DFT results

Within r2SCAN meta-GGA, a substitutional arsenic impurity at the indium site (AsIn) in hexagonal yttrium indium oxide (space group P63cm) (1 out of 6) is found to have a substitution energy E_sub of 2.65 eV.
Within DFT (PBEsol), the neutral antimony vacancy (VSb) (site 1 of 6) in rhombohedral AlGa6AsSb6 (space group R3m) (relative to the pure elements, supercell of 42 atoms) is found to have a defect formation enthalpy ΔHf of 2.72 eV.
A neutral native hafnium interstitial (Hf_i) in tetragonal ZnHf5 (space group P4/mmm) (24-site supercell) was studied in HSE06 hybrid DFT, where its electronic density of states near the Fermi level (within about 0.4 eV) equals 0.848 states/eV per atom.
The neutral tantalum vacancy (VTa) in trigonal Co9MoTa2 (space group P-3m1) (36-site supercell) was studied in DFT (PBEsol), where its electronic density of states near the Fermi level (within about 0.4 eV) equals 1.256 states/eV per atom.
orthorhombic CrMo3C4 (space group Imm2) was studied in r2SCAN meta-GGA, where its electronic density of states near the Fermi level (within about 0.2 eV) equals 0.242 states/eV per atom.
The neutral strontium vacancy (VSr) in orthorhombic ordered Sr0.25Ca0.75Ag (space group Pmm2) (relative to the pure elements, supercell of 32 atoms) was studied in r²SCAN+SOC (remark: doubtful: it includes the strain energy of another functional's geometry), where its defect formation enthalpy ΔHf equals 2.01 eV.
Within DFT (PBEsol), the (11-20) surface of Ru2Ir2Co (space group R3m) (8.0 Å film) is found to have an average nearest-neighbor distance ⟨dNN⟩ of 2.508 Å, a slab thickness between the outermost nuclei of 6.482 Å and a separation of the closest pair of atoms of 2.388 Å.
Within PET-MAD-S 1.6 (machine-learned potential), monoclinic Al5NAs4 (space group Cm) is found to have an atomic volume of 19.7 Å3/atom.
A substitutional germanium impurity at the arsenic site (GeAs) (site 3 of 3) in trigonal Al6P2As3Sb (space group P3m1) (1 out of 9) was studied in HSE06 hybrid DFT, where its calculated largest Eg near the Fermi energy equals 1.138 eV and its calculated energy gap between occupied and unoccupied states equals 0.000 eV.
Within PBEsol+DMFT, a substitutional ruthenium impurity at the cobalt site (RuCo) in B2 FeCo (space group Pm-3m) (1 out of 16) is found to have a highest long-lived on-site d-electron moment in the paramagnetic (PM) phase of 2.315 μB and a largest unscreened (instantaneous) d-shell local moment of 2.619 μB.
Within DFT-LDA, the tetragonal CoTi4 (100) surface (space group I4/m) (slab thickness = 3.5 Å) (remark: doubtful: it includes the strain energy of another functional's geometry) is found to have a surface energy of 2.41 J/m^2.
Within r²SCAN+SOC, the cubic Au2ScMg (110) surface (space group Fm-3m) (slab thickness = 7.0 Å) is found to have a vacuum work function of 3.75 eV.
Within r²SCAN+D3(BJ), neutral antisite aluminum on the scandium sublattice (AlSc) in rhombohedral AlScCl6 (space group R3) (relative to the pure elements, supercell of 32 atoms) is found to have a defect formation enthalpy ΔHf of 2.62 eV.
A substitutional tin impurity at the gallium site (SnGa) (next to 4 N) in trigonal AlGa2N2P (space group P3m1) (1 out of 8) was studied in DFT (PBEsol), where its electronic density of states near the Fermi level (within about 0.4 eV) equals 0.151 states/eV per atom.
Within DFT-LDA, a substitutional zinc impurity at the aluminum site (ZnAl) (13-fold site) in cubic Al16Ir7Ti6 (space group Fm-3m) (1 out of 16) (remark: doubtful) is found to have an electronic density of states near the Fermi level (within about 0.4 eV) of 0.604 states/eV per atom.
the rhombohedral ordered LaTe0.75S0.25 (11-20) surface (space group R-3m) (slab thickness = 6.5 Å) was studied in r²SCAN+rVV10, where its electronic density of states near the Fermi level (within about 0.2 eV) equals 0.601 states/eV per atom.
A (100)-oriented film of PtIr2Fe (thickness ~8 Å, Co replacing the outermost Fe atoms) was studied in HSE06 hybrid DFT, where its calculated electronic band gap equals 0.00 eV.
The (100) surface of HfIr2In (space group I4/mmm) (6.4 Å film) was studied in r2SCAN meta-GGA, where its vacuum work function equals 4.31 eV.
Within r2SCAN meta-GGA, the (010) surface of Ba3Sr2Pd (space group Immm) (9.3 Å film) is found to have a vacuum work function of 2.41 eV.
Within DFT (PBEsol), the (010) surface of RbCO2 (space group Pbam) (16.9 Å film) is found to have a surface energy of 1.40 J/m^2.
the orthorhombic SrBa2S3 (010) surface (space group Immm) (slab thickness = 9.3 Å) was studied in DFT (PBEsol), where its ionization energy equals 4.34 eV.
the tetragonal dizirconium silicide (001) surface (space group I4/mmm) (slab thickness = 7.6 Å) was studied in r2SCAN meta-GGA, where its vacuum work function equals 3.17 eV.
Within r²SCAN+rVV10, a neutral N interstitial in Zr5Si2As (space group Fmmm) (32-atom cell) is found to have an electronic density of states near the Fermi level (within about 0.4 eV) of 0.660 states/eV per atom.
A substitutional phosphorus impurity at the nitrogen site (PN) (next to 1 Cr) in monoclinic CrZr2LaN4 (space group P21/m) (1 out of 16) was studied in r2SCAN meta-GGA, where its lattice parameter a equals 3.294 Å, its unit cell dimension b equals 11.49 Å, its lattice constant c equals 5.937 Å, its avg. dopant–NN distance equals 2.154 Å and its change in average atomic volume equals 4.535 %.
A substitutional bismuth impurity at the molybdenum site (Bi_Mo) (next to 5 S and 1 Se) in triclinic ordered MoVS3.5Se0.5 (space group P1) (1 out of 4) was studied in HSE06+D3(BJ) (remark: doubtful: the cells may differ in a second way, such as a distortion that only some of them made, so their differences needn't come from the stated change), where its electronic density of states near the Fermi level (within about 0.4 eV) equals 0.230 states/eV per atom.
Within HSE06 hybrid DFT, the neutral hafnium vacancy (VHf) in orthorhombic ordered Hf0.25Zr0.75Co (space group Pmmm) (32-site supercell) is found to have an electronic density of states near the Fermi level (within about 0.4 eV) of 0.676 states/eV per atom.
the monoclinic ordered Ga0.6Al0.4P (100) surface (space group C2) (slab thickness = 4.3 Å) was studied in HSE06 hybrid DFT, where its calculated smallest direct gap equals 1.531 eV.
A substitutional germanium impurity at the indium site (GeIn) in wurtzite indium arsenide (space group P63mc) (1 out of 18) was studied in HSE06 hybrid DFT, where its calculated energy gap between occupied and unoccupied states equals 0.000 eV.
Ta2Mo4C3 (space group C2/m) was studied in DFT (PBEsol), where its electronic density of states near the Fermi level (within about 0.4 eV) equals 0.439 states/eV per atom.
A neutral Si vacancy (site 1 of 4) in SnSi7Ge8 (space group P-42m) (32-atom cell, from the pure elements) was studied in r2SCAN meta-GGA, where its defect formation enthalpy ΔHf equals 2.67 eV.
the orthorhombic RhTi2 (001) surface (space group Cmcm) (slab thickness = 6.5 Å) was studied in r²SCAN+D3(BJ)-ATM (remark: doubtful: it includes the strain energy of another functional's geometry), where its surface energy equals 2.34 J/m^2.
A substitutional zinc impurity at the copper site (ZnCu) in hexagonal SnCuLa3S7 (space group P63) (1 out of 4) was studied in HSE06 hybrid DFT (remark: doubtful: it includes the strain energy of another functional's geometry), where its substitution energy E_sub equals 0.94 eV.